First-principles data

Q: What does r²SCAN+U give for LuFe2HfO6 (Pc, No. 7)?
A: The formation energy is -2.85 eV/atom.

Q: What does HSEsol give for Cs2MgBr4 (P21/c, No. 14)?
A: The formation energy is -1.84 eV/atom.